Formula, Symmetry, Case, Theory, Remark, Result
tetragonal CoCu2Sr2O2S2, I4/mmm, "neutral missing Co atom, Co-rich", r²SCAN, -, unrelaxed formation energy E_f 2.31 eV; change in net magnetisation 1 Bohr magnetons
La4ZnGa3, I4/mmm, "neutral Ga vacancy, site 4e at 0 0 0.25, Ga-rich", r²SCAN, -, unrelaxed formation energy E_f 1.51 eV
hexagonal AlB2, P6/mmm, "neutral missing Al atom, Al-rich", r²SCAN, -, unrelaxed formation energy E_f -0.41 eV
tetragonal ordered MgTe0.25Se0.5S0.25, P-4m2, "neutral missing Se atom, Se-rich", r2SCAN+rVV10, -, unrelaxed formation energy E_f 4.90 eV; change in net magnetisation 0.0 Bohr magnetons
trigonal ordered Ge0.25Si0.75O2, P3_221, "neutral missing O atom, site 6c at 0.06 0.85 0.56, O-rich", r²SCAN, -, unrelaxed formation energy E_f 5.51 eV; change in net magnetisation 0.0 Bohr magnetons
anti-K2NiF4-type Ca4Sb2O, -, "neutral missing Ca atom, site 4c at 0 0.5 0, Ca-rich", r2SCAN+rVV10, -, unrelaxed formation energy E_f 4.82 eV; change in net magnetisation 0.0 Bohr magnetons
Pd3P2S8, P-3m1, "neutral P vacancy, P-rich", r2SCAN+rVV10, ends as S on P's site beside a vacancy of S, unrelaxed formation energy E_f 6.27 eV; change in net magnetisation 1 Bohr magnetons
chalcopyrite AlAgTe2, -, "neutral missing Al atom, Al-rich", r2SCAN+rVV10, -, unrelaxed formation energy E_f 3.62 eV
orthorhombic MgCu2SiSe4, Pmn2_1, "neutral missing Mg atom, Mg-rich", r²SCAN, -, unrelaxed formation energy E_f 3.26 eV; change in net magnetisation 0.0 Bohr magnetons
orthorhombic RhLaSi2, Cmcm, "neutral missing Rh atom, Rh-rich", r²SCAN, ends as Si on Rh's site beside a vacancy of Si, unrelaxed formation energy E_f 3.02 eV; change in net magnetisation 0.0 Bohr magnetons
orthorhombic SiO2, Ibam, "neutral missing O atom, site 8j at 0.08 0.29 0, O-rich", r²SCAN, -, unrelaxed formation energy E_f 6.75 eV; change in net magnetisation 0.0 Bohr magnetons
alpha-TeO2, -, "neutral missing O atom, O-rich", r²SCAN, -, unrelaxed formation energy E_f 3.07 eV; change in net magnetisation 0.0 Bohr magnetons